Simulation summary

Formula	Space group	Case	Theory	Remark	Result
BaMgS4Si	P2_1/m, No. 11	neutral S-site vacancy (VS) (site 1 of 3), supercell size: 28 atoms, reference: pure elements	r²SCAN+SOC	-	E_form 2.53 eV
AsCNbZr(11-20) slab	P-3m1, No. 164	slab thickness = 6.7 Å	PET-OMat-S (machine-learned potential)	-	specific surface energy 2.00 J/m^2
AlAs3Ga2(10-10) slab	P31m, No. 157	slab thickness = 6.0 Å	PBEsol	-	electron affinity 4.56 eV
Al6As5Sb	Pmm2, No. 25	-	HSE12	-	calculated largest spacing between adjacent energy levels near the Fermi level 1.762 eV; calculated highest occupied to lowest unoccupied eigenvalue gap 1.762 eV
Al3As3In4P4	P1, No. 1	neutral As-site vacancy (VAs) (next to 3 Al and 1 In), supercell of 28 atoms	r²SCAN	-	total magnetic moment per cell 0.999 Bohr magnetons; largest atomic spin magnetic moment 0.089 Bohr magnetons
Si2Ta	P3_212, No. 153	Au-on-Si substitution (AuSi), 1 out of 18	r²SCAN+D3(BJ)	-	DOS within ~0.4 eV of EF 0.263 states/eV per atom
GeIr3(101) slab	I4/mcm, No. 140	slab thickness = 6.6 Å	r²SCAN	-	nearest-neighbor distance averaged over all atoms 2.491 Å; extent of the slab's atomic coordinates along the surface normal 4.901 Å; minimum atomic pair distance r_min 2.460 Å
Mn4NbW	F-43m, No. 216	Zr-on-W substitution (ZrW), 1 out of 4	r²SCAN	doubtful	total magnetic moment per cell 25.02 Bohr magnetons
VCuAl	P4/nmm	(001) surface, 8.4 Å film	r²SCAN	-	workfunction 4.48 eV
Ni4PdS8(001) slab	F-43m, No. 216	slab thickness = 14.2 Å	r²SCAN+rVV10	-	workfunction 5.55 eV
MgSe2TeZn2	Cm, No. 8	-	MACE-MPA-0 (machine-learned potential)	-	V/N 26.8 A^3/atom
LaCu2Zn4	I4/mmm	(101) surface, 8.0 Å film	HSE06	-	workfunction 4.37 eV